Simulation summary

## CaMg2Ge2 (P4/nmm, tetragonal)
DFT (r2SCAN) results
states at the Fermi level: 0.25 per eV per atom

## V4ZnInC2 (P-6m2, hexagonal)
DFT (r2SCAN) results
states at the Fermi level: 0.46 per eV per atom

## Sc2RuAu (P4/mmm, tetragonal)
DFT (r2SCAN) results
states at the Fermi level: 0.52 per eV per atom

## Sc3Bi2As (Fddd, orthorhombic)
r2SCAN+rVV10 results
states at the Fermi level: 0.16 per eV per atom

## LaAg7Ga5 (Imm2, orthorhombic)
DFT (r2SCAN) results
states at the Fermi level: 0.30 per eV per atom

## La2IrPt3Al4 (P-4m2, tetragonal)
DFT (r2SCAN) results
states at the Fermi level: 0.69 per eV per atom

## Y2IrSn (P21/m)
DFT (r2SCAN) results
states at the Fermi level: 0.40 per eV per atom

## TaNbNiRh (P4mm, tetragonal)
DFT (r2SCAN) results
states at the Fermi level: 0.52 per eV per atom

## Hf2TaFe5B2 (P4/mbm)
DFT (r2SCAN) results
states at the Fermi level: 0.17 per eV per atom

## Ni14GaAs (P4/mmm, tetragonal)
DFT (r2SCAN) results
states at the Fermi level: 1.18 per eV per atom

## La2GeSi (Cmc21)
DFT (r2SCAN) results
states at the Fermi level: 0.66 per eV per atom

## LaRh2Cu4 (I4/mmm, tetragonal)
DFT (r2SCAN) results
states at the Fermi level: 0.40 per eV per atom

## BiGaSe (P3m1, trigonal)
r2SCAN+rVV10 results
states at the Fermi level: 0.16 per eV per atom

## Y6Rh2Ag (Immm)
DFT (r2SCAN) results
states at the Fermi level: 0.95 per eV per atom

## MgAg5Ga2 (I4/mmm, tetragonal)
DFT (r2SCAN) results
states at the Fermi level: 0.30 per eV per atom

## NiPd2Sb4 (C2/m)
DFT (r2SCAN) results
states at the Fermi level: 0.41 per eV per atom

## Sc3ZrPt4 (I4/mmm, tetragonal)
DFT (r2SCAN) results
states at the Fermi level: 0.69 per eV per atom

## MgAu8Sn2 (Immm, orthorhombic)
DFT (r2SCAN) results
states at the Fermi level: 0.28 per eV per atom

## BaSr7CoFe7O24 (R3m, rhombohedral)
r2SCAN+U results
states at the Fermi level: 0.12 per eV per atom

## PrSn3 (Pm-3m)
DFT (r2SCAN) results
states at the Fermi level: 0.64 per eV per atom

## Cu4TeSeS2 (I-4, tetragonal)
DFT (r2SCAN) results
states at the Fermi level: 0.71 per eV per atom

## Ca5Sn4 (C2/m, monoclinic)
DFT (r2SCAN) results
states at the Fermi level: 0.34 per eV per atom

## LaCuGa2Al (I-4m2, tetragonal)
DFT (r2SCAN) results
states at the Fermi level: 0.27 per eV per atom

## cubic Laves phase GdAl2
DFT (r2SCAN) results
states at the Fermi level: 0.34 per eV per atom

## La2MgGa7 (P-4m2)
DFT (r2SCAN) results
states at the Fermi level: 0.48 per eV per atom

## HfZr2Bi3 (Cmcm)
r2SCAN+rVV10 results
states at the Fermi level: 0.54 per eV per atom

## Ti5Ag (Cmmm, orthorhombic)
DFT (r2SCAN) results
states at the Fermi level: 0.70 per eV per atom

## MnRh3Al4 (Pmmm, orthorhombic)
DFT (r2SCAN) results
states at the Fermi level: 0.35 per eV per atom

## Ag2In3Ga9 (Immm)
DFT (r2SCAN) results
states at the Fermi level: 0.33 per eV per atom

## Pd2CuIn (I4/mmm, tetragonal)
DFT (r2SCAN) results
states at the Fermi level: 0.24 per eV per atom

## BaRhSn2Ge (I4mm, tetragonal)
DFT (r2SCAN) results
states at the Fermi level: 0.44 per eV per atom

## Ti6InC (R-3, rhombohedral)
DFT (r2SCAN) results
states at the Fermi level: 0.70 per eV per atom